## TaCuGa₂ [No. 123]
r2SCAN-L results
formation enthalpy: -0.15 eV atom⁻¹

## Zr4AgCu [P4/mmm]
MACE-MPA-0 (machine-learned potential) results
formation enthalpy: -0.13 eV atom⁻¹